Calculated properties

Calculations on W on Hf's site next to interstitial O in HfZrO4 in Pc (polar orthorhombic phase, Hf and Zr in alternate (001) planes, charge -2, spin 1, about C1 symmetry, nucleus: Hf with 7 O at 2.04 to 2.25 Å, 3.59 Å from the atom with the most spin) with HSE06 hybrid DFT (remark: hardly checked against measurements for such a metal; the isotropic part lacks core polarization) yield a Hf-177 isotropic HFCC of 6.72 MHz and an axial part (A∥ − A_iso)/2 of the ¹⁷⁷Hf hyperfine tensor of 0.38 MHz.
With HSE06 hybrid DFT, we obtain for a F-on-S substitution (FS) in 2H-molybdenum disulphide in No. 194 (net magnetization 0 μB (q = +1), 1 μB (q = 0)) a generalised configuration coordinate offset ΔQ between the +1 and 0 charge states of 2.43 amu^½ Å and a largest atom displacement on changing charge state, +1/0 of 0.32 Å.
With rev-vdW-DF2 on r²SCAN+rVV10 geometries, we obtain for one Ar atom in CaMgSi2O6 glass (at one cell's bottleneck, in a ring of 2 Ca, 3 Si and 5 O atoms, centred 1.09 Å from the nearest atom of the undisturbed glass, closest contact Ar to O 2.67 Å) (remark: not checked against measurements; a learned potential made the glass; bonds of the glass change; a lower path may be missing) an overall permeation barrier along the optimal minimum-energy path (MEP) through the glass, referenced to the isolated gas species of 3.56 eV and an activation energy for diffusion, from the most stable site to the top of the easiest path through the glass of 2.66 eV.
Calculations on a C atom (in C5H13InNO; bonded to 3 H and N; one of 2 alike) of the adsorbed product of the step O-InMe(dmp)* + H2O → O-In(OH)(dmp)* + CH4 (earlier: InMe2(dmp) binds at O-H and loses Me as CH4; dmp = 3-dimethylaminopropyl) on hydroxylated wurtzite ZnO(0001), with 5.6 bridging OH per nm² (coverage 0.92 per nm²) with r²SCAN ΔSCF on r²SCAN+rVV10 geometries (remark: its lab check passed, but had no case like this; the slab has an unscreened polarization field; the slab's own field lowers the top's lines by roughly 0.2 eV against the substrate's; the product may have lower forms) yield a C 1s BE (vs. E_vac of the adsorbate-free surface, one-point calibration to experiment) of 289.31 eV.